Computed values

Crystal, Symmetry, Case, Functional, Remark, Result
initially unpassivated ruthenium (0001) surface with fluorine adsorbed to an areal density of 5.3 atoms/nm², -, lateral cell area of 0.76 nm², r2SCAN+rVV10, from a provisional projection, bond-averaged F–Ru ICOHP for added F with 3-fold Ru coordination in an fcc hollow -1.38 eV; average order of the F–Ru bonds as given by ICOBI for added fluorine occupying an fcc hollow and attached to 3 Ru 0.16
amorphous InGaZnO4 of low density (5.53 g/cm³), -, "In atom (bonded to 5 O; 2.63 Å from the defect) at interstitial H (charge +1; as a hydroxyl; nearest metals Zn at 2.5 Å, In at 2.6 Å, In at 2.6 Å, In at 2.7 Å and Ga at 2.9 Å)", DFT (r2SCAN), "not checked against measurements; a learned potential made the glass; without the cell's charged background, about 0.2 eV higher per unit of positive charge; with the core hole its sign may differ", initial-state chemical shift of the In 1s binding energy from its mean in the defect-free film 0.17 eV; initial-state In 1s core-level shift (CLS) from the same atom's binding energy in the pristine structure 0.13 eV
an isolated pair of neutral In and Bi atoms, -, "lowest electronic state found, the interaction energy over the bare nuclei's repulsion", scalar-relativistic r2SCAN, not checked against measurements, φ(r = 0.4 Å) 0.0604; φ(r = 0.45 Å) 0.0477; φ(r = 0.5 Å) 0.0386; φ(r = 0.6 Å) 0.0262; φ(r = 0.7 Å) 0.0178; φ(r = 0.8 Å) 0.0122
MoO₂(NH₂)Br(ad) → MoO₂(NH)Br(ad) + H(ad) on β-Mo₂N(001) (Mo/N-terminated), -, -, RPBE//rev-vdW-DF2, this method puts whole depositions too far uphill; the program warned about an electronic state, "energy change of the surface reaction, each species adsorbed on its own 0.53 eV"
gas-phase ion-pair formation e⁻ + Pt(MeCp)Me → PtMe⁻ + MeCp⁺ + e⁻, -, -, PBE0-D3(BJ)//ωB97X-D3(BJ), not checked against measurements; a ground state's spin is unsure, thermochemical reaction threshold ΔE(0 K) 8.92 eV
neutral N atom interacting with a neutral Cu atom in vacuum, -, "pair potential normalized to the Coulomb repulsion of the bare nuclei, lowest electronic state obtained", scalar-relativistic r2SCAN, not checked against measurements, φ(r = 0.125 Å) 0.418; φ(r = 0.15 Å) 0.363; φ(r = 0.2 Å) 0.274; φ(r = 0.25 Å) 0.211; φ(r = 0.3 Å) 0.168; φ(r = 0.35 Å) 0.137
cadmoselite (cadmium(II) selenide), -, Cr substituting for Cd, hybrid DFT (HSE06), -, "nearest-neighbour Cr–Se distance, charge state +1 2.45 Å; off-centre displacement of the Cr atom at charge +1 0.09 Å; nearest-neighbour Cr–Se distance, charge state 0 2.54 Å; off-centre displacement of the Cr atom at charge 0 0.01 Å"
a free-standing (110) film of 10 cation layers cut from rock salt (Fm-3m) MgO, -, "2×2 cell, with 1 × (O replaced by 2 Cl) on each face per 50 Å² cell", r2SCAN+rVV10, not checked against measurements, "in-plane surface stress τ in the direction of the 5.92 Å cell vector (positive in tension) -2.40 N/m; surface stress f_⊥ (perpendicular to the 5.92 Å cell edge, positive for tension) 0.13 N/m; absolute shear surface stress along the 5.92 Å lattice vector 0.03 N/m"
uncovered (0001) face of cobalt, -, "Cl atom (in BCl; bonded to B) of reacted BCl3 (split into BCl (on Co) and 2 × Cl (on Co)), coverage 1.19 × 10¹⁴ cm⁻²", r2SCAN+rVV10, other products may be lower, bonded Cl–B distance 1.73 Å; height above the topmost non-hydrogen atom of the adsorbate-free surface 3.2 Å
the gas-phase dissociative ionization e⁻ + AuCl(PMe3) → AuCl + PMe3⁺ + 2 e⁻, -, -, B2GP-PLYP-D3(BJ)//ωB97X-D3(BJ), not checked against measurements, thermochemical reaction threshold ΔE(0 K) 10.98 eV
bare anatase TiO2(101), -, "etch step *OH + *OH → *O + H2O(g) (H2O forming from OH and a neighbouring OH; once the site has reacted with 2 HF), 1.16 nm² cell", RPBE//r2SCAN+rVV10, not checked against measurements; the initial surface may have a lower form, activation energy 0.70 eV; reverse barrier from the adsorbed products 0.39 eV
SiCH₃(ads) → CH₃(ads) + Si(ads) on Mo(110) at a C precoverage of 12.5 nm⁻², -, simulation cell of 1.12 nm² in the surface plane, harmonic transition-state theory on RPBE//rev-vdW-DF2, "the surface itself rearranges; the layer rearranges into a lower form than its reference; the layer has a lower arrangement that the search missed; the barrier may be too high, as the path starts above the reactants' lowest state; counts from the reactant's rearranged layer; the top may be too high, as its layer is in a higher form than the reactant's; may include a further rebuilding of the surface; the barrier may be too low, as DFT didn't follow the whole path", log10 k_f(200 °C) in s⁻¹ -9.7; log10 k_f(300 °C) in s⁻¹ -5.8; log10 k_f(400 °C) in s⁻¹ -3.1
polar o-Hf₀.₅Zr₀.₅O₂ with 6.25% of the cations replaced by Mg and 3.12% of the O sites left vacant as compensation, -, "film orientation (111), 0% biaxial strain, Hf₁₅Zr₁₅Mg₂O₆₂ simulation cell, one quasi-random structure", r2SCAN+rVV10, -, CN_eff(Mg) 5.1; average bond length of Mg 2.078 Å; CN_eff(Hf) 6.6; average bond length of Hf 2.123 Å; CN_eff(Zr) 6.6; average bond length of Zr 2.141 Å
isolated H adatom on Pt(111), -, -, r2SCAN+rVV10, not checked against measurements; the program warned about an electronic state, energy change on adsorbing an isolated atom on the surface (negative if bound) -2.919 eV
amorphous InGaZnO₄ with an amorphous Al₂O₃ overlayer, -, In atom (bonded to 2 O at 2.15 to 2.18 Å and 1 Al at 2.68 Å; 1.3 Å from the defect's centre; 1.1 Å into the amorphous Al2O3 from the interface) at an O vacancy (charge 0; 2.0 Å into the amorphous Al2O3 from the interface) in a stack, PBEsol ΔSCF on HSE06 geometries, atoms' shifts narrowly missed their lab check; one small model of the interface; includes a wider rearrangement of the stack, "In 3d ΔBE, final-state part (with defect minus without, same atom) -0.24 eV"
gas-phase reaction SiH3(NsBu2) + H2O → SiH3(OH) + HNsBu2, -, -, transition-state theory on ωB97M(2)//PBE0-D3(BJ), not checked against measurements; the barrier from the reactants' complex may be much higher, "log10(k_obs/s⁻¹) under pseudo-first-order conditions, 100 Pa co-reactant, 200 °C -6.9; log10(k_obs/s⁻¹) under pseudo-first-order conditions, 100 Pa co-reactant, 300 °C -5.4; log10(k_obs/s⁻¹) under pseudo-first-order conditions, 100 Pa co-reactant, 400 °C -4.4"
Ge₇Re₃, Cmcm, r2SCAN-optimized geometry with lattice parameters a < b < c, r2SCAN + spin-orbit coupling, -, "specific Sharvin conductance, (111) plane 0.150 ×10¹⁵ S/m²"
amorphous indium gallium zinc oxide with an atomic ratio of In:Ga:Zn = 1:2:1, -, "Ga atom (bonded to 4 O at 1.83 to 1.88 Å) (the higher in coupling of 2 such), defect-free, melt-quenched sample 2", HSE06 on r2SCAN geometries, such values missed their lab check; a learned potential made the glass, NQCC C_Q for Ga-71 11.8 MHz
gas-phase dissociative ionization e⁻ + Rh(acac)(C2H4)2 → Rh(C2H4)2 + acac⁺ (rearranged) + 2 e⁻, -, acac: acetylacetonato, PBE0-D3(BJ)//ωB97X-D3(BJ), not checked against measurements, thermochemical reaction threshold ΔE(0 K) 11.99 eV
methylated a-SiO₂ (SiOCH model) with 2.8 Si-CH₃ and 1.4 OH per nm², -, "inhibitor layer of acetic acid (bound by AcOH + OH* → C2H3O2* + H2O), lateral cell area: 1.45 nm²", ωB97M-V//r2SCAN+rVV10, r2SCAN+rVV10 missed its lab check on layers' densities and losses; another form might fill its gaps; one patch of a glass that a learned potential made; the slab may have a lower form, "saturation packing density, limited by available sites or by a loss of over 0.6 eV in energy gain relative to the first molecule 0.7 molecules per nm²"
the gas-phase dissociative ionization e⁻ + LuF3 → LuF2⁺ + F + 2 e⁻, -, -, ωB97M-V//ωB97X-D3(BJ), not checked against measurements, thermochemical reaction threshold ΔE(0 K) 13.43 eV
fourth intermediate in the aqueous oxidation of the Ge-Si bond of Ge(OH)3-SiH3 (a cluster model of SiGe) by H2O2, -, "3 further explicit waters, etchant at 1 mol/L, multistep oxidation; at this point: with the bond broken and nothing in its place", ωB97M-V/SMD//B3LYP-D4, -, IAO-derived charge of the germanium center 0.86 e; IAO charge on the leaving Si 1.03 e
zinc-blende GeSi, -, "C substituting for Si, ordered host, defect in charge state 0", r2SCAN + T-matrix and Boltzmann transport, "this method missed its lab check; the real, disordered material conducts heat much less well", "κ_L at 300 K with 1 × 10¹⁷ defects/cm³ 128 W/(m K); phononic thermal conductivity at 300 K with 1 × 10¹⁸ defects per cubic centimeter 127 W/(m K); lattice thermal conductivity (LTC) with 1 × 10^19 defects/cm^3 at T = 300 K 121 W/(m K); k_ph (300 K, defect conc. 1e20 cm⁻³) 91.1 W/(m K); phonon heat conductivity for 1 × 10²¹ defects per cubic centimeter at 300 K 46.3 W/(m K)"
bare Cu(111), -, "ordered monolayer of the thiol C2H6S (R-SH → RS* + ½ H2, R = ethyl), 3.64 molecules per nm², 1 per cell", rev-vdW-DF2, not checked against measurements, work function Φ of the uncoated substrate 5.07 eV
transition state of the gas-phase reaction Hf(CH3O)3Cp + C6H5OH → Hf(OC6H5)(CH3O)3 + CpH, -, "singlet path; second reactant: a molecular model of a phenolic hydroxyl; surface modeled: an oxidised carbon mask, or a resist", ωB97X-D3(BJ), -, interatomic distance R(Hf-C) of the cleaving bond 2.67 Å; Hf–C Mayer BO (bond being broken) 0.57; interatomic distance R(H-O) of the cleaving bond 1.32 Å; H–O Mayer BO (bond being broken) 0.30; length of the developing hafnium–oxygen bond 2.14 Å; Mayer's bond order for the nascent hafnium-oxygen bond 0.52
non-polar orthorhombic Hf₀.₅Zr₀.₅O₂ (space group Pbcn), -, "-1% biaxial strain relative to the polar phase's (001) plane, lowest-energy orientation for this phase, one Hf₁₆Zr₁₆O₆₄ SQS cell", r2SCAN+rVV10, -, mean Bader net atomic charge on hafnium 2.74 e; mean Bader net atomic charge on zirconium 2.71 e; mean Bader net atomic charge on oxygen -1.36 e
Si-O bond breaking by H₂SO₄(aq) in SiO₂ modeled as a Si(OSiH₃)F₂-OSiH₃ cluster, -, "1 M pre-complexed etchant, +3 explicit H2O, associative route", ωB97M-V/SMD//B3LYP-D4, this method missed its lab check, "ΔG_RC relative to isolated reactants (T = 25 °C) 34.2 kJ/mol; G_rel of the 1st TS (forming Si–O bond, 25 °C, zero at separated reactants) 56.5 kJ/mol; Gibbs free energy of the first intermediate (adduct) relative to the separated reactants at 25 °C 53.5 kJ/mol; ΔG(IM2) relative to isolated reactants (adduct, T = 25 °C) 70.5 kJ/mol; ΔG of the product complex vs. separated reactants (25 °C) 54.3 kJ/mol"
wet-etch reaction in which NH₃ in water breaks the Si-Si bond of silicon modeled as a SiH(SiH₃)₂-SiH₃ cluster, -, "direct mechanism with no adduct intermediate, 3 additional explicit waters, etchant concentration 1 mol/L", PBE0-D3(BJ)/SMD//B3LYP-D4, this method missed its lab check; the change with temperature is unreliable, "log₁₀(k_TST/s⁻¹) per bond (80 °C, [etchant] = 1 M) -10.3"
hexagonal lanthanum sesquioxide, -, Ru substituting for La, r2SCAN with HSE06 band edges, less sure for a partly filled d or f shell; r2SCAN misplaces the host's 4f levels; an unsure finite-size correction; the carriers may be the host's own; a charge may not be stable; the host's gap may be too narrow, charge-state transition level (+5/+3) referenced to the VBM 0.60 eV; charge-state transition level (+5/+3) under the CBM 4.68 eV
BaGe, Cmcm, "r2SCAN structure, axes c < a < b", HSE06 + Boltzmann transport with a constant mean free path, the same calculation in r2SCAN missed its lab check; the mean Hall coefficient's sign depends on the scattering that is assumed; so anisotropic that a polycrystal's value can lie far from the mean, ordinary low-field Hall coefficient R_H for B ∥ a at 295 K (negative for electrons) -60.3 ×10⁻¹⁰ m³/C; low-field ordinary Hall constant at 295 K for a field applied along the b direction (positive if hole-like) 20.9 ×10⁻¹⁰ m³/C; ordinary Hall resistivity per unit field ρ_H/B at 295 K for weak B along c (negative for electron-like conduction) -63.9 ×10⁻¹⁰ m³/C; direction-averaged ordinary low-field Hall coefficient R_H at 295 K (negative for electrons) -34.4 ×10⁻¹⁰ m³/C
gas-phase reaction AsH2(NEtMe) → AsH3 + MeN=CHMe, -, -, transition-state theory on ωB97M(2)//ωB97M-V, not checked against measurements, log10 of the HPL rate constant k∞ in s⁻¹ at 200 °C -16.7; log10 of the HPL rate constant k∞ in s⁻¹ at 300 °C -11.4; log10 of the HPL rate constant k∞ in s⁻¹ at 400 °C -7.7
gaseous FeBr2(CO)2, -, name: dibromodicarbonyliron, ωB97M-V//ωB97X-D3(BJ), -, contribution of iron 3d atomic orbitals to the molecular orbital that loses an electron on vertical ionization 89 %; contribution of carbon 2p atomic orbitals to the molecular orbital that loses an electron on vertical ionization 5 %; hole-orbital RMS radius (vertical ionisation) 1.1 Å